DFT results

Compound; Symmetry; Theory; Density of states within about 0.2 eV of the Fermi level [states/eV per atom]
ScGe2BiSe5; P3m1; r2SCAN; 0.188